Simulation summary

KAlTi2O6 in C2/c
functional: DFT (PBEsol)
enthalpy of formation: -2.95 eV/atom

TaPtS2Se2 in P3m1, Fe substitutional on Ta (FeTa), 1 of 4 replaced
functional: vdW-DF3-opt2
density of states N(E) averaged over approximately EF ± 0.4 eV: 0.243 states/eV per atom

modified-fluorite ruthenium(IV) oxide, Gd substitutional on Ru (GdRu), 1 of 8 replaced
functional: PBEsol+SOC
density of states N(E) averaged over approximately EF ± 0.4 eV: 0.591 states/eV per atom
M_tot per cell: 6.681 Bohr magnetons
maximum local spin moment: 6.678 Bohr magnetons
maximum absolute site-resolved orbital moment m_orb: 0.019 Bohr magnetons

ZrAuIn in P6_3mc, (11-20) facet, t_film = 11.4 Å
functional: HSE06 hybrid DFT
workfunction: 4.37 eV

NbMo3S4Se4 in P-6m2
functional: r²SCAN+D3(BJ)
a: 3.272 Å
unit-cell parameter c: 25.18 Å

gamma-molybdenum monocarbide in P-6m2
functional: MS-B86bl
density of states N(E) averaged over approximately EF ± 0.4 eV: 0.223 states/eV per atom

CaCu2Al, (11-20) film, about 10 Å thick
functional: SCAN+rVV10
calculated band gap Eg: 0.00 eV

Zr3CuAl3Si2 in P-62m, (10-10) facet, t_film = 17.4 Å
functional: PET-MAD-S 1.6 (machine-learned potential)
specific surface energy: 1.77 J/m²

Hf3TiBi2P2 in P3m1, Sb substituting for Bi (next to 6 Hf), 1 in 8
functional: rev-vdW-DF2
remark: doubtful: it includes the strain energy of another functional's geometry
ΔE_sub: -0.72 eV

AlB2-type hafnium diboride, Mn substitutional on Hf (MnHf), 1 of 8 replaced
functional: OFR2
remark: doubtful
near-EF spin polarization: 33.32 %

RbInMo2O8 (rubidium indium molybdate) in P-3m1, N substitutional on O (NO) (1-fold site), 1 of 24 replaced
functional: DFT (PBEsol)
ΔE_sub: 5.34 eV

Ni2Zr2Ge3 in P2_1/m, Mn substitutional on Ni (MnNi), 1 of 8 replaced
functional: DFT-LDA
density of states N(E) averaged over approximately EF ± 0.4 eV: 0.483 states/eV per atom

Ca3Hg2P4 in C2/m
functional: HSE06 hybrid DFT
remark: doubtful: the gap is so narrow that the bands may be inverted
mh* (harmonic average over directions): 0.207 m_e

MgAgCu2 in I-4m2, (100) facet, t_film = 9.6 Å
functional: HSE06 hybrid DFT
density of states N(E) averaged over approximately EF ± 0.2 eV: 0.322 states/eV per atom

PbGe4O9 (lead tetragermanate) in P-6c2
functional: DFT (PBEsol)
electron effective mass m*: 0.75 m_e

β-tellurium trioxide, Mn substitutional on Te (MnTe), 12.5% Mn substitution
functional: r2SCAN meta-GGA
M_tot per cell: 1 Bohr magnetons
maximum local spin moment: 2.088 Bohr magnetons